Q: What does MACE-MPA-0 (machine-learned potential) give for Al6PAs5 (space group R3)?
A: The G_VRH is 34.94 GPa, the aggregate Young's modulus Y (VRH) is 92.32 GPa, the C11 is 133.5 GPa, the C12 is 65.91 GPa, the C13 is 53.22 GPa and the C33 is 164.0 GPa.

Task: estimate the GGA-PBEsol result for CoWSb2 (space group P6_3/mmc).
Answer: G_VRH 78.70 GPa, aggregate Young's modulus Y (VRH) 202.8 GPa, C11 218.8 GPa, C12 108.6 GPa, C13 132.6 GPa and C33 268.2 GPa

Q: What does SevenNet-l3i5 (machine-learned potential) give for InAl3NSb3 (space group R3m)?
A: The G_VRH is 13.32 GPa, the aggregate Young's modulus Y (VRH) is 36.82 GPa, the C11 is 62.58 GPa, the C12 is 45.52 GPa, the C13 is 39.83 GPa and the C33 is 98.41 GPa.

Q: What does SevenNet-l3i5 (machine-learned potential) give for HfZr2PdNi3P4 (space group Pm)?
A: The G_VRH is 57.89 GPa, the aggregate Young's modulus Y (VRH) is 152.8 GPa, the Poisson's ratio (Hill) is 0.320, the speed of sound (longitudinal, polycrystalline) is 5.375 km/s, the aggregate shear-wave velocity VS is 2.764 km/s and the elastic Debye temperature θD is 371.3 K.